{"formula": "cyclododecasulfur (S)", "xc": "PBEsol+D3(BJ)", "remark": "doubtful: it includes the strain energy of another functional's geometry", "energy per atom referenced to the R3̄ structure [meV per atom]": -9.75}
{"formula": "LiNbO₃", "sg": "C2/m, monoclinic", "xc": "vdW-DF-cx", "energy per atom referenced to the R3̄ structure [meV per atom]": 44.24}